Calculated properties

With B3LYP-D4/C-PCM, we obtain for the second transition state for Si–O bond cleavage in Si(OH)3-OSi(OH)3 (SiO2 cluster model) by HF in aqueous solution (6 further explicit waters, etchant at 1 mol/L, associative path; at this point: H transfer) a length of the Si–O bond to the leaving group of 1.864 Å and an abs(ν_imag) of 545 1/cm.

Calculations on the first transition state (TS1) for OH⁻ attack on Si(OSiH3)(OH)2-OSiH3 (a cluster representing SiO2) leading to Si–O bond rupture in water (6 further explicit waters, etchant at 1 mol/L, associative path; at this point: Si-O forms and H transfer) with B3LYP-D4/C-PCM yield a length of the Si–O bond to the leaving group of 1.678 Å, an abs(ν_imag) of 190 1/cm, an interatomic distance r(Si-O) for the developing bond of 2.398 Å and an angle between the incoming and leaving groups at the reaction center of 174 °.

Calculations on the third transition state in the aqueous cleavage of the Si-O bond of Si(NH2)(OH)2-OSiH3 (a cluster model of silicon oxynitride) by H2F3⁻ (3 further explicit waters, etchant at 1 mol/L, associative path; at this point: H transfer) with B3LYP-D4/C-PCM yield a length of the Si–O bond to the leaving group of 1.859 Å and an abs(ν_imag) of 82 1/cm.

With B3LYP-D4/C-PCM, we obtain for TS2 (Si–O bond cleavage, SiO2 model cluster SiF3-OSiH3, aqueous F⁻ etchant) (4 further explicit waters, etchant at 1 mol/L, associative path; at this point: Si-O forms) a length of the Si–O bond to the leaving group of 1.682 Å, an abs(ν_imag) of 69 1/cm, an interatomic distance r(Si-O) for the developing bond of 2.859 Å and an angle between the incoming and leaving groups at the reaction center of 76 °.

With ωB97X-D3(BJ), we obtain for the complex between the products Si(OCH3)(OH)3 and CH3OH of the gas-phase Si(OCH3)2(OH)2 + H2O protolysis (S = 0) a Si–O distance (bond broken in the reaction) of 3.35 Å, a Si-O Mayer bond order (bond broken by the reaction) of 0.03, a H–O distance (bond broken in the reaction) of 3.70 Å, a H-O Mayer bond order (bond broken by the reaction) of 0.00, a separation of the silicon and oxygen atoms between which the reaction forms a bond of 1.64 Å and a MBO(Si–O) for the bond formed during the reaction of 1.26.

With B3LYP-D4/C-PCM, we obtain for the intermediate of HF2⁻-mediated Si-O bond cleavage in Si(CH3)2(OH)-OSi(OH)3, a cluster model of low-k organosilicate glass, in aqueous solution (3 further explicit waters, etchant at 1 mol/L, associative path; at this point: adduct) a length of the Si–O bond to the leaving group of 1.675 Å, a new-bond length d(Si–F) of 1.805 Å and an angle between the newly formed bond and the leaving-group bond of 91 °.

Calculations on the first transition state in the aqueous cleavage of the Si-O bond of Si(OH)3-OH by acid hydrolysis with H3O⁺ (6 further explicit waters, etchant at 1 mol/L, associative path; at this point: Si-O forms and H transfer) with B3LYP-D4/C-PCM yield a length of the Si–O bond to the leaving group of 1.732 Å, an abs(ν_imag) of 196 1/cm, an interatomic distance r(Si-O) for the developing bond of 2.281 Å and an angle between the incoming and leaving groups at the reaction center of 178 °.

With ωB97X-D3(BJ), we obtain for the homogeneous gas-phase protolytic reaction between SiH2IOCH3 and CH3OH producing SiH2(OCH3)2 and HI an interatomic distance R(Si-O) of the newly created bond in the first product of 1.64 Å, a Si-O Mayer BO (bond formed, product 1) of 1.16, a partial atomic charge (Hirshfeld) on Si in product 1 of 0.44 e, a d(H–I) of the new bond in the second product of 1.61 Å and a MBO(H–I) for the new bond in the second product of 0.99.

Calculations on the third transition state in the aqueous cleavage of the Si-O bond of SiF3-OAl(OH)2(H2O) (a cluster model of a silicate of Al) by OH⁻ (3 further explicit waters, etchant at 1 mol/L, associative path; at this point: H transfer) with B3LYP-D4/C-PCM yield a length of the Si–O bond to the leaving group of 1.679 Å and an abs(ν_imag) of 595 1/cm.

With B3LYP-D4/C-PCM, we obtain for the first transition state in the aqueous cleavage of the Si-O bond of Si(OH)3-OH by water (1 further explicit water, in pure water, associative path; at this point: Si-O forms) a length of the Si–O bond to the leaving group of 1.666 Å, an abs(ν_imag) of 92 1/cm, an interatomic distance r(Si-O) for the developing bond of 2.188 Å and an angle between the incoming and leaving groups at the reaction center of 82 °.

Calculations on the 3rd TS for Si-O cleavage with HF2⁻(aq) as the etching species and the SiF3-OSiH3 cluster standing in for SiO2 (6 further explicit waters, etchant at 1 mol/L, associative path; at this point: H transfer) with B3LYP-D4/C-PCM yield a length of the Si–O bond to the leaving group of 1.848 Å and an abs(ν_imag) of 310 1/cm.

With ωB97X-D3(BJ), we obtain for the gas-phase protonolysis SiH2(N(CH3)2)(OCH3) + CH3OH → SiH(N(CH3)2)(OCH3)2 + H2 an interatomic distance R(Si-O) of the newly created bond in the first product of 1.64 Å, a Si-O Mayer BO (bond formed, product 1) of 1.19, a partial atomic charge (Hirshfeld) on Si in product 1 of 0.46 e, a length of the hydrogen–hydrogen bond formed in the second reaction product of 0.76 Å and a H–H Mayer bond order (newly formed bond, second product) of 1.00.